DFT results

Mo(110)-(2×1)-O (θ = 1/2, 3-fold hollow sites), N atom (bonded to 2 H and C, and to Mo of the surface) of intact adsorbed BuNH2, coverage 0.89 per nm²
functional: RPBE ΔSCF on r2SCAN+rVV10 geometries
remark: not checked against measurements
core-level N 1s binding-energy shift (relative to N bonded to 2 H and C in gaseous BuNH2, after adding the adsorbate-free surface's work function): 0.08 eV

Cu substituting for Al at the coincidence interface of Al-terminated θ-CuAl2(001) with two sheets of graphene, one antisite atom per 1.08 nm², matched at 3:20 surface cells, rotated by 15°, graphene strained by 3.5% and -0.4%
functional: RPBE+D4
remark: not checked against measurements; an idealized interface, with no sites tried inside the graphene
lowest segregation energy, referenced to a substitutional site in bulk CuAl2 (negative values favour segregation): -0.08 eV

Ba-doped m-HfO2 (P21/c), 3.12 cat% Ba, with 1.56% compensating O vacancies, clamped to the polar phase's (001) plane at 0% biaxial strain, in its own lowest orientation, one quasi-random Hf31BaO63 cell
functional: r2SCAN+rVV10
remark: not checked against measurements
calculated band gap (counting any defect levels): 4.61 eV

gaseous BH2Br, 10 Pa in 100 Pa of N2
functional: unimolecular rate theory on CCSD(T)//PBE0-D3(BJ)
remark: the same calculation in ωB97M-V missed its lab check on main-group rates
log10 of the total first-order rate constant for one-step unimolecular decomposition, in s⁻¹, at 100 °C: -40.7
log10 of the total first-order rate constant for one-step unimolecular decomposition, in s⁻¹, at 200 °C: -29.7
log10 of the total first-order rate constant for one-step unimolecular decomposition, in s⁻¹, at 300 °C: -22.6
log10 of the total first-order rate constant for one-step unimolecular decomposition, in s⁻¹, at 400 °C: -17.6